Calculated properties

Formula & Symmetry & System & Theory & Density of states within about 0.4 eV of the Fermi level [states/eV per atom] \\
\hline
intermetallic VWRu$_{6}$ & P-6m2 & - & r2SCAN+SOC & 1.126 \\
MgY$_{3}$Ir$_{2}$RhZn$_{2}$ & Amm2 & - & r2SCAN+SOC & 0.476 \\
L12 Pt$_{3}$Sn & - & Zn-on-Pt substitution, 1 in 24 & GGA-PBEsol & 0.324 \\
Ti2MoPd & Fm-3m & - & HSE & 0.392 \\
NbW3S7Se & Cm & - & HSE06+D3(BJ) & 0.208 \\
lanthanum nickel silicide La$_{2}$Ni$_{9}$Si & Cmmm & neutral vacancy on the La sublattice, 36-atom cell & r2SCAN+rVV10 & 1.037 \\
Cu3Au-type Ni$_{3}$Sn & - & Ti-on-Ni substitution, 1 in 24 & r2SCAN+rVV10 & 0.626 \\
MgIrCoAl & F-43m & Rh substituting for Co, 1 in 8 & HSE & 0.248 \\
MgZr3Ru2 & P4/mmm & - & rMS-RPBEl & 0.516 \\
Ti$_{4}$C$_{3}$N & Pm-3m & - & LAK & 0.223 \\
scandium hafnium nitride Sc$_{5}$Hf$_{3}$N$_{8}$ & R-3m & - & HSE & 0.170 \\
Y2Ni4GaGe3 & P-4m2 & - & r2SCAN+rVV10 & 0.566 \\
Pt$_{5}$S$_{2}$Se$_{3}$Te$_{5}$ & P3m1 & Sb-on-Te substitution (site 4 of 5), 1 in 15 & HISS & 0.167 \\
palladium nickel selenide Pd$_{2}$NiSe$_{4}$ & Imma & neutral vacancy on the Ni sublattice, 28-atom cell & GGA-PBEsol & 0.557 \\
ordered BaGa$_{0.5}$Al$_{0.5}$ & R3m & neutral Ga-on-Al antisite, 28-atom cell & HSE & 0.614 \\
ordered Hf$_{0.125}$Zr$_{0.875}$N & P-6m2 & - & r2SCAN+rVV10 & 0.257 \\